Within PBEsol, a neutral arsenic vacancy defect (Vac_{As}) (site 1 of 6) in ordered Ga0.5Al0.5As [#156] (48-atom supercell, elemental reference states) is found to have a formation energy E_f of 3.55 eV.
magnesium metasilicate (MgSiO3) [#12] was studied in revPBE, where its computed smallest direct gap equals 4.886 eV. As measured, MgSiO3 (enstatite, Pbca) has a band gap of 8.8 eV (300 K, normal-incidence specular reflectance).
Within HSE06@PBE, the (11-20) surface plane of AlIn2P2As [#156] (4.2 Å thick layer) is found to have a computed band-gap energy of 2.54 eV.
The (11-20) surface of InBP2 [R3m] (7.4 Å film) was studied in revPBE (remark: doubtful: it includes the strain energy of another functional's geometry), where its surface formation energy equals -0.01 J/m2.
Within PET-OMat-S (machine-learned potential), Mo2W2Ta [#12] is found to have a mean atomic volume of 16.4 A^3/atom.
Within PBEsol, Pt2CdZn [P4/mmm] is found to have an electronic DOS in a window of about ±0.4 eV centered on the Fermi energy of 0.238 states/eV per atom.
A neutral titanium vacancy defect (Vac_{Ti}) (4-fold site) in Ti8C5 [#166] (26-atom supercell, Ti-rich conditions) was studied in PBEsol, where its formation energy E_f equals 6.39 eV.
Within PBE, the (0001) surface of Ti2O3 [R-3c] (6.9 Å film) (remark: doubtful: it includes the strain energy of another functional's geometry) is found to have a surface formation energy of 1.63 J/m2.
The (001) surface of AgCu2Sn [Cmcm] (11.0 Å film) was studied in LDA, where its electronic DOS in a window of about ±0.2 eV centered on the Fermi energy equals 0.339 states/eV per atom.
The (001) surface plane of ScNaSi2O6 [#15] (7.7 Å thick layer) was studied in LDA (remark: doubtful: it includes the strain energy of another functional's geometry), where its surface formation energy equals 1.62 J/m2.
The (010) surface plane of ordered Si0.5Ge0.5 [#8] (7.9 Å layer with hydrogen surface passivation) was studied in PBE, where its electron affinity (EA) equals 3.46 eV.
A sheet of Bi3SbSeTe5 [Pm] (2 layers) was studied in PET-OMat-S+D3(BJ) (machine-learned potential), where its cleavage energy equals 0.40 J/m2.